First-principles data

## Rh2V (space group Pnma)
phonons alone in r2SCAN, at 300 K results
conduction-electron mean free path at 300 K calculated with r2SCAN plus any correction for spin-orbit interaction: 2.2 nm
intrinsic (phonon-limited) resistivity ρ at 300 K: 75.77 μΩ cm

## N3Sc4Sn (space group P63/mmc)
the Boltzmann equation for a metal (on r2SCAN's electron-phonon coupling, with PBEsol's spin-orbit correction) results
conduction-electron mean free path at 300 K calculated with r2SCAN plus any correction for spin-orbit interaction: 17.3 nm
intrinsic (phonon-limited) resistivity ρ at 300 K: 15.14 μΩ cm
electrical resistivity of a square nanowire 8 nm wide at 300 K (r2SCAN, with any SOC correction): 24.8 μΩ cm
electron Drude lifetime τD at T = 300 K from r2SCAN, with spin–orbit correction if any: 28.5 fs
maximum-to-minimum directional resistivity ratio from r2SCAN with any spin-orbit coupling correction: 7.26
phonon-limited resistivity at 300 K along the most conductive direction (r2SCAN, with any spin-orbit correction): 10.79 μΩ cm

## Cu3La4O4S4 (space group I-42m)
phonons alone in r2SCAN, at 300 K results
conduction-electron mean free path at 300 K calculated with r2SCAN plus any correction for spin-orbit interaction: 4.6 nm
intrinsic (phonon-limited) resistivity ρ at 300 K: 103.85 μΩ cm

## Ta2W5 (space group R-3m)
the Boltzmann equation for a metal (on r2SCAN's electron-phonon coupling, with PBEsol's spin-orbit correction) results
conduction-electron mean free path at 300 K calculated with r2SCAN plus any correction for spin-orbit interaction: 26.1 nm
intrinsic (phonon-limited) resistivity ρ at 300 K: 4.99 μΩ cm
electrical resistivity of a square nanowire 8 nm wide at 300 K (r2SCAN, with any SOC correction): 17.7 μΩ cm
electron Drude lifetime τD at T = 300 K from r2SCAN, with spin–orbit correction if any: 28.9 fs
maximum-to-minimum directional resistivity ratio from r2SCAN with any spin-orbit coupling correction: 1.22
phonon-limited resistivity at 300 K along the most conductive direction (r2SCAN, with any spin-orbit correction): 4.69 μΩ cm

## Ti2TaC (space group C2/m)
the Boltzmann equation for a metal (on r2SCAN's electron-phonon coupling, with PBEsol's spin-orbit correction) results
conduction-electron mean free path at 300 K calculated with r2SCAN plus any correction for spin-orbit interaction: 3.4 nm
intrinsic (phonon-limited) resistivity ρ at 300 K: 44.96 μΩ cm
electrical resistivity of a square nanowire 8 nm wide at 300 K (r2SCAN, with any SOC correction): 31.3 μΩ cm
electron Drude lifetime τD at T = 300 K from r2SCAN, with spin–orbit correction if any: 8.0 fs
maximum-to-minimum directional resistivity ratio from r2SCAN with any spin-orbit coupling correction: 4.12
phonon-limited resistivity at 300 K along the most conductive direction (r2SCAN, with any spin-orbit correction): 24.43 μΩ cm

## B4Ti3Zn (space group Pmmm)
phonons alone in r2SCAN, at 300 K results
conduction-electron mean free path at 300 K calculated with r2SCAN plus any correction for spin-orbit interaction: 17.3 nm
ρph(300 K) from r2SCAN with any SOC correction: 16.81 μΩ cm

## Ti3Nb2Mo (space group P21/m)
phonons alone in r2SCAN, at 300 K results
conduction-electron mean free path at 300 K calculated with r2SCAN plus any correction for spin-orbit interaction: 2.0 nm
intrinsic (phonon-limited) resistivity ρ at 300 K: 72.56 μΩ cm

## BaPd2Zn2 (space group Fddd)
phonons alone in r2SCAN, at 300 K results
conduction-electron mean free path at 300 K calculated with r2SCAN plus any correction for spin-orbit interaction: 5.8 nm
intrinsic (phonon-limited) resistivity ρ at 300 K: 41.86 μΩ cm

## AuGeTe (space group Pmn21)
the Boltzmann equation for a metal (on r2SCAN's electron-phonon coupling, with PBEsol's spin-orbit correction) results
conduction-electron mean free path at 300 K calculated with r2SCAN plus any correction for spin-orbit interaction: 6.5 nm
ρph(300 K) from r2SCAN with any SOC correction: 42.06 μΩ cm
electrical resistivity of a square nanowire 8 nm wide at 300 K (r2SCAN, with any SOC correction): 33.8 μΩ cm
electron Drude lifetime τD at T = 300 K from r2SCAN, with spin–orbit correction if any: 9.4 fs
maximum-to-minimum directional resistivity ratio: 23.40
intrinsic (phonon-limited) resistivity along the easy transport direction at 300 K: 22.92 μΩ cm

## CaHf3N4 (space group P63/mmc)
the Boltzmann equation for a metal (on r2SCAN's electron-phonon coupling, with PBEsol's spin-orbit correction) results
conduction-electron mean free path at 300 K calculated with r2SCAN plus any correction for spin-orbit interaction: 5.4 nm
intrinsic (phonon-limited) resistivity ρ at 300 K: 35.60 μΩ cm
electrical resistivity of a square nanowire 8 nm wide at 300 K (r2SCAN, with any SOC correction): 51.8 μΩ cm
electron Drude lifetime τD at T = 300 K from r2SCAN, with spin–orbit correction if any: 6.4 fs
maximum-to-minimum directional resistivity ratio from r2SCAN with any spin-orbit coupling correction: 1.00
phonon-limited resistivity at 300 K along the most conductive direction (r2SCAN, with any spin-orbit correction): 35.60 μΩ cm

## NbSe2Ta3 (space group P4mm)
the Boltzmann equation for a metal (on r2SCAN's electron-phonon coupling, with PBEsol's spin-orbit correction) results
conduction-electron mean free path at 300 K calculated with r2SCAN plus any correction for spin-orbit interaction: 2.4 nm
ρph(300 K) from r2SCAN with any SOC correction: 149.46 μΩ cm
electrical resistivity of a square nanowire 8 nm wide at 300 K (r2SCAN, with any SOC correction): 142.4 μΩ cm
electron Drude lifetime τD at T = 300 K from r2SCAN, with spin–orbit correction if any: 5.3 fs
maximum-to-minimum directional resistivity ratio: 3.45
intrinsic (phonon-limited) resistivity along the easy transport direction at 300 K: 114.10 μΩ cm

## GaHf2 (space group I4/mcm)
the Boltzmann equation for a metal (on r2SCAN's electron-phonon coupling, with PBEsol's spin-orbit correction) results
conduction-electron mean free path at 300 K calculated with r2SCAN plus any correction for spin-orbit interaction: 3.4 nm
ρph(300 K) from r2SCAN with any SOC correction: 38.38 μΩ cm
electrical resistivity of a square nanowire 8 nm wide at 300 K (r2SCAN, with any SOC correction): 27.5 μΩ cm
electron Drude lifetime τD at T = 300 K from r2SCAN, with spin–orbit correction if any: 7.6 fs
maximum-to-minimum directional resistivity ratio: 2.73
intrinsic (phonon-limited) resistivity along the easy transport direction at 300 K: 22.15 μΩ cm

## Ir3PY (space group I4mm)
the Boltzmann equation for a metal (on r2SCAN's electron-phonon coupling, with PBEsol's spin-orbit correction) results
conduction-electron mean free path at 300 K calculated with r2SCAN plus any correction for spin-orbit interaction: 4.5 nm
ρph(300 K) from r2SCAN with any SOC correction: 42.13 μΩ cm
electrical resistivity of a square nanowire 8 nm wide at 300 K (r2SCAN, with any SOC correction): 45.9 μΩ cm
τ_Drude(300 K): 10.7 fs
maximum-to-minimum directional resistivity ratio from r2SCAN with any spin-orbit coupling correction: 2.14
phonon-limited resistivity at 300 K along the most conductive direction (r2SCAN, with any spin-orbit correction): 34.64 μΩ cm

## CV2 (space group P-3m1)
phonons alone in r2SCAN, at 300 K results
conduction-electron mean free path at 300 K calculated with r2SCAN plus any correction for spin-orbit interaction: 10.5 nm
ρph(300 K) from r2SCAN with any SOC correction: 24.18 μΩ cm

## NbNi4Au (space group F-43m)
the Boltzmann equation for a metal (on r2SCAN's electron-phonon coupling, with PBEsol's spin-orbit correction) results
conduction-electron mean free path at 300 K calculated with r2SCAN plus any correction for spin-orbit interaction: 7.0 nm
ρph(300 K) from r2SCAN with any SOC correction: 38.27 μΩ cm
electrical resistivity of a square nanowire 8 nm wide at 300 K (r2SCAN, with any SOC correction): 62.8 μΩ cm
electron Drude lifetime τD at T = 300 K from r2SCAN, with spin–orbit correction if any: 28.2 fs
maximum-to-minimum directional resistivity ratio from r2SCAN with any spin-orbit coupling correction: 1.00
phonon-limited resistivity at 300 K along the most conductive direction (r2SCAN, with any spin-orbit correction): 38.27 μΩ cm

## Mg3SnY4 (space group R-3m)
the Boltzmann equation for a metal (on r2SCAN's electron-phonon coupling, with PBEsol's spin-orbit correction) results
conduction-electron mean free path at 300 K calculated with r2SCAN plus any correction for spin-orbit interaction: 6.3 nm
ρph(300 K) from r2SCAN with any SOC correction: 35.75 μΩ cm
electrical resistivity of a square nanowire 8 nm wide at 300 K (r2SCAN, with any SOC correction): 57.2 μΩ cm
electron Drude lifetime τD at T = 300 K from r2SCAN, with spin–orbit correction if any: 15.8 fs
maximum-to-minimum directional resistivity ratio from r2SCAN with any spin-orbit coupling correction: 1.06
phonon-limited resistivity at 300 K along the most conductive direction (r2SCAN, with any spin-orbit correction): 35.04 μΩ cm

## BaHg (space group Pm-3m)
the Boltzmann equation for a metal (on r2SCAN's electron-phonon coupling, with PBEsol's spin-orbit correction) results
conduction-electron mean free path at 300 K calculated with r2SCAN plus any correction for spin-orbit interaction: 6.3 nm
intrinsic (phonon-limited) resistivity ρ at 300 K: 27.37 μΩ cm
electrical resistivity of a square nanowire 8 nm wide at 300 K (r2SCAN, with any SOC correction): 38.9 μΩ cm
electron Drude lifetime τD at T = 300 K from r2SCAN, with spin–orbit correction if any: 8.7 fs
maximum-to-minimum directional resistivity ratio from r2SCAN with any spin-orbit coupling correction: 1.00
phonon-limited resistivity at 300 K along the most conductive direction (r2SCAN, with any spin-orbit correction): 27.37 μΩ cm

## NaNi4P2 (space group P42/mnm)
phonons alone in r2SCAN, at 300 K results
conduction-electron mean free path at 300 K calculated with r2SCAN plus any correction for spin-orbit interaction: 5.5 nm
intrinsic (phonon-limited) resistivity ρ at 300 K: 24.36 μΩ cm

## InScZn (space group P63mc)
phonons alone in r2SCAN, at 300 K results
conduction-electron mean free path at 300 K calculated with r2SCAN plus any correction for spin-orbit interaction: 26.2 nm
intrinsic (phonon-limited) resistivity ρ at 300 K: 17.43 μΩ cm

## Pb5Tl7 (space group Pmm2)
the Boltzmann equation for a metal (on r2SCAN's electron-phonon coupling, with PBEsol's spin-orbit correction) results
conduction-electron mean free path at 300 K calculated with r2SCAN plus any correction for spin-orbit interaction: 3.2 nm
ρph(300 K) from r2SCAN with any SOC correction: 59.84 μΩ cm
electrical resistivity of a square nanowire 8 nm wide at 300 K (r2SCAN, with any SOC correction): 70.3 μΩ cm
electron Drude lifetime τD at T = 300 K from r2SCAN, with spin–orbit correction if any: 3.0 fs
maximum-to-minimum directional resistivity ratio: 1.08
intrinsic (phonon-limited) resistivity along the easy transport direction at 300 K: 58.35 μΩ cm

## Hf4N4Nb (space group I4/m)
the Boltzmann equation for a metal (on r2SCAN's electron-phonon coupling, with PBEsol's spin-orbit correction) results
conduction-electron mean free path at 300 K calculated with r2SCAN plus any correction for spin-orbit interaction: 5.1 nm
intrinsic (phonon-limited) resistivity ρ at 300 K: 39.83 μΩ cm
electrical resistivity of a square nanowire 8 nm wide at 300 K (r2SCAN, with any SOC correction): 49.1 μΩ cm
electron Drude lifetime τD at T = 300 K from r2SCAN, with spin–orbit correction if any: 8.8 fs
maximum-to-minimum directional resistivity ratio from r2SCAN with any spin-orbit coupling correction: 2.22
phonon-limited resistivity at 300 K along the most conductive direction (r2SCAN, with any spin-orbit correction): 32.53 μΩ cm

## Hf6N8Sc (space group Fm-3m)
the Boltzmann equation for a metal (on r2SCAN's electron-phonon coupling, with PBEsol's spin-orbit correction) results
conduction-electron mean free path at 300 K calculated with r2SCAN plus any correction for spin-orbit interaction: 10.1 nm
intrinsic (phonon-limited) resistivity ρ at 300 K: 16.83 μΩ cm
electrical resistivity of a square nanowire 8 nm wide at 300 K (r2SCAN, with any SOC correction): 27.0 μΩ cm
electron Drude lifetime τD at T = 300 K from r2SCAN, with spin–orbit correction if any: 9.7 fs
maximum-to-minimum directional resistivity ratio from r2SCAN with any spin-orbit coupling correction: 1.00
phonon-limited resistivity at 300 K along the most conductive direction (r2SCAN, with any spin-orbit correction): 16.83 μΩ cm

## CrB-type VB (space group Cmcm)
phonons alone in r2SCAN, at 300 K results
conduction-electron mean free path at 300 K calculated with r2SCAN plus any correction for spin-orbit interaction: 14.7 nm
intrinsic (phonon-limited) resistivity ρ at 300 K: 10.10 μΩ cm
experiment: resistivity 35 μΩ cm (293 K)

## Rh4Sn3As (space group Pm)
the Boltzmann equation for a metal (on r2SCAN's electron-phonon coupling, with PBEsol's spin-orbit correction) results
conduction-electron mean free path at 300 K calculated with r2SCAN plus any correction for spin-orbit interaction: 4.0 nm
intrinsic (phonon-limited) resistivity ρ at 300 K: 41.16 μΩ cm
electrical resistivity of a square nanowire 8 nm wide at 300 K (r2SCAN, with any SOC correction): 30.0 μΩ cm
electron Drude lifetime τD at T = 300 K from r2SCAN, with spin–orbit correction if any: 6.8 fs
maximum-to-minimum directional resistivity ratio from r2SCAN with any spin-orbit coupling correction: 5.49
phonon-limited resistivity at 300 K along the most conductive direction (r2SCAN, with any spin-orbit correction): 23.50 μΩ cm

## NaCl-type GaTe
the Boltzmann equation for a metal (on r2SCAN's electron-phonon coupling, with PBEsol's spin-orbit correction) results
conduction-electron mean free path at 300 K calculated with r2SCAN plus any correction for spin-orbit interaction: 6.3 nm
intrinsic (phonon-limited) resistivity ρ at 300 K: 17.70 μΩ cm
electrical resistivity of a square nanowire 8 nm wide at 300 K (r2SCAN, with any SOC correction): 25.9 μΩ cm
electron Drude lifetime τD at T = 300 K from r2SCAN, with spin–orbit correction if any: 4.8 fs
maximum-to-minimum directional resistivity ratio from r2SCAN with any spin-orbit coupling correction: 1.00
phonon-limited resistivity at 300 K along the most conductive direction (r2SCAN, with any spin-orbit correction): 17.70 μΩ cm

## AlCuNb (space group Amm2)
phonons alone in r2SCAN, at 300 K results
conduction-electron mean free path at 300 K calculated with r2SCAN plus any correction for spin-orbit interaction: 6.0 nm
ρph(300 K) from r2SCAN with any SOC correction: 40.31 μΩ cm

## Ta2AlC MAX phase (space group P63/mmc)
the Boltzmann equation for a metal (on r2SCAN's electron-phonon coupling, with PBEsol's spin-orbit correction) results
conduction-electron mean free path at 300 K calculated with r2SCAN plus any correction for spin-orbit interaction: 9.3 nm
intrinsic (phonon-limited) resistivity ρ at 300 K: 15.99 μΩ cm
electrical resistivity of a square nanowire 8 nm wide at 300 K (r2SCAN, with any SOC correction): 19.3 μΩ cm
electron Drude lifetime τD at T = 300 K from r2SCAN, with spin–orbit correction if any: 13.0 fs
maximum-to-minimum directional resistivity ratio from r2SCAN with any spin-orbit coupling correction: 6.85
phonon-limited resistivity at 300 K along the most conductive direction (r2SCAN, with any spin-orbit correction): 11.44 μΩ cm
experiment: resistivity 23 μΩ cm (273 K)

## CaSrZn (space group P4/nmm)
phonons alone in r2SCAN, at 300 K results
conduction-electron mean free path at 300 K calculated with r2SCAN plus any correction for spin-orbit interaction: 7.7 nm
intrinsic (phonon-limited) resistivity ρ at 300 K: 25.62 μΩ cm

## V7Pd (space group I4/mmm)
phonons alone in r2SCAN, at 300 K results
conduction-electron mean free path at 300 K calculated with r2SCAN plus any correction for spin-orbit interaction: 4.2 nm
intrinsic (phonon-limited) resistivity ρ at 300 K: 25.57 μΩ cm

## BY (space group R-3m)
phonons alone in r2SCAN, at 300 K results
conduction-electron mean free path at 300 K calculated with r2SCAN plus any correction for spin-orbit interaction: 3.1 nm
ρph(300 K) from r2SCAN with any SOC correction: 42.71 μΩ cm

## S3Tm4 (space group Cmmm)
phonons alone in r2SCAN, at 300 K results
conduction-electron mean free path at 300 K calculated with r2SCAN plus any correction for spin-orbit interaction: 5.4 nm
intrinsic (phonon-limited) resistivity ρ at 300 K: 43.23 μΩ cm

## GaLa3O (space group Pm-3m)
phonons alone in r2SCAN, at 300 K results
conduction-electron mean free path at 300 K calculated with r2SCAN plus any correction for spin-orbit interaction: 6.3 nm
intrinsic (phonon-limited) resistivity ρ at 300 K: 29.34 μΩ cm